According to r²SCAN, MoTc2N2 (space group R3m) has a shear modulus G of 204 GPa and a Young's modulus E of 513 GPa.
According to PBE+U, nickel ferrite (space group R3m) has a largest atomic magnetic moment of 3.88 μB, a μ_0M of 0.76 T and an E(lowest non-FM order) − E(FM) of -147 meV per magnetic atom. When NiFe2O4 (inverse spinel, Fd-3m) is measured, the ordered moment is 4.73 μB (for Fe, octahedral B site, neutron diffraction). When NiFe2O4 (spinel, Fd-3m) is measured, the saturation magnetisation is 0.339 T (298 K).